First-principles data

* TiFePt3Ni3 in P-4m2: GGA-PBEsol net magnetization 0.66 Bohr magnetons per atom